{"compound": "ScSe5(001) surface", "space_group": "#63", "system": "top layer Se, then Se and ScSe", "method": "r²SCAN+rVV10", "Δz of surface Se (positive away from the slab center) [Å]": -0.59}
{"compound": "Ga8Ge", "space_group": "Fmmm", "system": "(001) surface, ending in 3 Ga over 3 Ga and, on the other side, ending in Ga2Ge over 3 Ga", "method": "DFT-r2SCAN", "avg. surface energy γs [J/m2]": 0.51, "directionally averaged mean tensile surface stress f [N/m]": 1.1}
{"compound": "pyrope (Al2Mg3Si3O12)", "system": "Li substitutional on Mg", "method": "r²SCAN with HSE06 band edges", "remark": "further charges may be stable", "ZPL of the conduction-band-to-defect transition (initial charge state 0) [eV]": 5.40, "reorganization energy for electron capture by the q = 0 defect [eV]": 1.82, "mean phonon energy ħω for electron capture at q = 0 [meV]": 73, "lower limit of the Huang-Rhys parameter for electron capture at q = 0": 24.9, "classical CC-diagram barrier to nonradiative electron trapping by a defect of charge 0 [eV]": 1.77, "Eem (radiative e⁻ capture, initial charge 0) [eV]": 3.58}
{"compound": "4H-Ge(10-10) surface", "system": "top layer Ge, then 2 Ge, from the bulk band edges", "method": "DFT-r2SCAN", "valence band maximum below the vacuum level [eV]": 4.59, "experiment": "Ge (Fd-3m): ionisation energy 4.74 eV (single crystal, cleaved surface after annealing at 450 K, p-type sample, photoelectric threshold)"}
{"compound": "FeLi2SiO4(010) surface", "space_group": "#31", "system": "top layer 2 Li, then 2 O, from the bulk band edges", "method": "r²SCAN+U", "valence band maximum below the vacuum level [eV]": 4.36}
{"compound": "MgO", "system": "F substitutional on O", "method": "DFT-r2SCAN", "remark": "at or just beyond a band edge in HSE06", "(−/+) CTL above the VBM [eV]": 6.15}
{"compound": "Ir2Fe(010) surface", "space_group": "#63", "system": "top layer Fe, then Ir", "method": "DFT-r2SCAN", "work function φ [eV]": 4.78}
{"compound": "SrCuSeF", "space_group": "P4/nmm", "system": "Br on Se's site", "method": "r²SCAN with HSE06 band edges", "(−/+) CTL above the VBM [eV]": 2.04, "(−/+) CTL below the CBM [eV]": 0.45}